rearranged form of bare monoclinic HfO2(001), recoil ejection of Hf from the surface, kick along the outward normal to the Hf atom, which has 5 Hf-O bonds to the surface and lies 0.92 Å below the highest atom, 1.06 nm² cell at 0 K by DFT-r2SCAN => mean length of its Hf-O bonds to the surface (before the kick) 2.05 Å, initial Bader charge of the Hf recoil atom 2.56 e, average Bader charge on the bonded O neighbours prior to recoil -1.28 e
reaction 7/2 [AlH(CH3)2]2(g) + 1/3 [CuCl]3(g) → CuAl2(s) + 4 Al(CH3)3(g) + Al(CH3)2Cl(g) + 7/2 H2(g) by ωB97M(2) with measured sublimation enthalpies and rev-vdW-DF2's formation energy of the solid (remark: the same calculation in ωB97M-V missed its lab check) => heat of reaction at 298 K (ΔH) 0.65 eV